DFT results

With r2SCAN meta-GGA, we obtain for monoclinic Hg$_5$PbSe$_2$Te$_4$ in Cm (external pressure of 2 GPa) a volume of 33.2 Å³ per atom.

Calculations on tetragonal Cu$_4$NiPd in P4/mmm with DFT-LDA yield a density of states within about 0.2 eV of the Fermi level of 0.444 states/eV per atom.

Calculations on hexagonal Ti$_5$Sc in P-62m with HSE06 hybrid DFT (remark: doubtful: it includes the strain energy of another functional's geometry) yield a formation energy of 0.03 eV per atom.

Calculations on orthorhombic GaRuZn in Pmmm with HSE06 hybrid DFT yield a volume of 16.7 Å³ per atom.

Calculations on rhombohedral Co$_3$Fe$_5$ in R32 with DFT (PBEsol) (remark: without LO-TO splitting) yield a highest zone-center phonon of 361 cm⁻¹.

With PET-OMat-S (machine-learned potential), we obtain for tetragonal Sn$_4$PtIr in P4/mmm a formation energy of -0.38 eV per atom.

Calculations on Tl2MnCl5Br in I4mm (on the lattice of Cs2MnCl5Br) with DFT (PBEsol) yield a calculated band gap of 1.13 eV.

With DFT (PBEsol), we obtain for orthorhombic MnBaO$_2$ in Cmcm (remark: without LO-TO splitting) a highest zone-center phonon of 557 cm⁻¹.